DFT results

With r2SCAN+D3(BJ), we obtain for RbWO3 (Pm-3m) a density of states N(E) averaged over approximately E_F ± 0.2 eV of 0.206 states/eV per atom.
Calculations on MnTaF6 (P42/mcm) with r²SCAN yield a theoretical band gap on the k-point mesh, which may exceed the true gap (0 if below 0.1 eV) of 0.89 eV.